First-principles data

Calculations on WSSe (space group R3m, No. 160) (+1.5% (0001) biaxial strain) with LDA yield an energy relative to the unstrained cell of 6.696 meV/atom and a mean in-plane stress, positive in tension of 3.969 GPa.
With PET-MAD-S 1.6 (machine-learned potential), we obtain for Al₄GaNPAs₃ (space group Cm, No. 8) (remark: without LO-TO splitting) a top optical phonon of 666 cm⁻¹.
Calculations on ordered Sn₂Ge₁.₅Si₀.₅Pb (space group R3m, No. 160) with PBEsol yield a density of states within about 0.4 eV of the Fermi level of 0.197 states/eV per atom.
With LDA, we obtain for Cu₂TlAlSe₂S₂ (space group P1, No. 1) an energy of formation of -0.5 eV per atom.
With HISS, we obtain for InSb (space group P4/nmm, No. 129) a density of states within about 0.2 eV of the Fermi level of 0.167 states/eV per atom.
Calculations on ordered NaCd₀.₅Zn₁.₅Al₀.₅Ga₀.₅S₄ (space group P1, No. 1) with MACE-MPA-0 (machine-learned potential) (remark: without LO-TO splitting) yield a top optical phonon of 425 cm⁻¹.
Calculations on Ta₁₀NiPt (space group C2/m, No. 12) with SG4 yield a density of states within about 0.4 eV of the Fermi level of 0.909 states/eV per atom.
Calculations on AgAuIn₂ (space group P-3m1, No. 164) with OFR2 yield a volume of 22 Å³ per atom.